{"compound": "Cd4Mg3ZnO8", "space_group": "P1", "method": "DFT-PBEsol", "formation enthalpy [eV per atom]": -1.66}
{"compound": "Hf2ZrS4Se2", "space_group": "C2", "system": "nanosheet, 1-layer slab", "method": "rVV10", "formation enthalpy [eV per atom]": -1.47}
{"compound": "Ni6AgBi", "space_group": "P4/mmm", "method": "DFT (r2SCAN)", "formation enthalpy [eV per atom]": 0.26}
{"compound": "Pd3Pt3AlIn", "space_group": "C2/m", "method": "optB86b-vdW", "formation enthalpy [eV per atom]": -0.50}
{"compound": "NbCo", "space_group": "Pnma", "method": "hybrid DFT (HSE06)", "remark": "doubtful: it includes the strain energy of another functional's geometry", "formation enthalpy [eV per atom]": 0.14}
{"compound": "La2IrRu2Ni", "space_group": "C2/m", "method": "LAK", "remark": "doubtful: it includes the strain energy of another functional's geometry", "formation enthalpy [eV per atom]": -0.36}
{"compound": "Sb6Se6TeS2", "space_group": "Cm", "method": "rev-vdW-DF2", "formation enthalpy [eV per atom]": -0.27}
{"compound": "Mg4Ga2N", "space_group": "I4_1/amd", "method": "PET-OMAD-S (machine-learned potential)", "formation enthalpy [eV per atom]": -0.39}